First-principles data

| formula | case | method | remark | shortest edge of the pseudocubic cell [Å] | middle edge of the pseudocubic cell [Å] | longest edge of the pseudocubic cell [Å] |
|---|---|---|---|---|---|---|
| tetragonal P42/nmc phase of ZrO2 with Y on 6.25% of the cation sublattice, 1.56% of O sites vacant for charge compensation and a further 1.56% vacant without compensation | zero external stress, random alloy modelled by one Zr30Y2O62 SQS | r2SCAN | not checked against measurements | 5.105 | 5.114 | 5.200 |